| Formula | Symmetry | Case | Functional | Displacement Δz from the ideal bulk site along the outward normal of the vicinal surface [Å] | Average bond length change relative to bulk [%] | Mean energy of the filled d states (E$_F$ set to zero) [eV] |
|---|---|---|---|---|---|---|
| Ta | Im-3m | kink in the step along [1-11] on the (110) surface, unreconstructed, from the vicinal (17 14 -5) surface with kinks 12.3 Å apart and terraces 9.6 Å wide, for the Ta atom with 11 neighbours within 3.41 Å | PBEsol | -0.02 | -0.7 | -1.61 |